Simulation summary

We ran r2SCAN meta-GGA on InGaY2N4 (R3m) (+3.6% uniaxial strain along [11-20], other dimensions held) and found that its energy relative to the unstrained cell is 11.80 meV/atom and its uniaxial stress, positive in tension is 6.395 GPa. We ran vdW-DF3-opt2 on CaSnS$_2$ (P4/mmm) (remark: without LO-TO splitting) and found that its top optical phonon is 227 cm⁻¹. When B$_7$N$_5$As$_2$ (I$\bar{4}$m2) is calculated with MACE-MPA-0 (machine-learned potential) (remark: doubtful: it relaxed to a cell whose proportions differ from the given one's by over 8%; without LO-TO splitting), the top optical phonon is 1070 cm⁻¹. When ZrWCoSi$_2$ (I$\bar{4}$m2) (+1.5% biaxial strain in the (110) plane) is calculated with PBEsol+DMFT, the largest lasting moment of a d shell in the paramagnet is 0.664 μB, the largest instantaneous moment of a d shell is 1.537 μB and the mass enhancement of the quasiparticles is 1.566. When rutile MoO$_2$ (P4$_2$/mnm) (+3.6% shear strain between [110] and [001]) is calculated with SevenNet-l3i5 (machine-learned potential), the lowest optical phonon at the zone centre (negative if imaginary) is 124.4 cm⁻¹. When TiNb (Fd$\bar{3}$m) is calculated with MACE-MPA-0 (machine-learned potential) (remark: without LO-TO splitting), the top optical phonon is 219 cm⁻¹. When Ta$_2$MoB$_4$ (Immm) is calculated with DFT (PBEsol), the elastic Debye temperature is 641.7 K. We ran SOGGA on Nb$_4$B$_2$SnO (P$\bar{6}$m2) and found that its energy of formation is -0.86 eV per atom.